Calculated properties

amorphous InGaZnO4 of low density (4.75 g/cm³), Zn atom (neighbours O at 1.91, 1.94, 2.02 and 2.12 Å; nearest metal Ga at 2.81 Å; 6.9 Å from the defect) at an O vacancy holding one H (charge 0; as H on metal; the missing O was bonded to 1 Ga and 2 Zn; nearest metals Ga at 1.7 Å, Zn at 2.8 Å, Zn at 2.8 Å, In at 3.0 Å and In at 3.6 Å) | r2SCAN (remark: a learned potential made the glass; this form is never the stable one in HSE06) | net s spin on the atom (in its PAW sphere): 0.004 electrons | net p spin on the atom (in its PAW sphere): 0.004 electrons | net d spin on the atom (in its PAW sphere): 0.004 electrons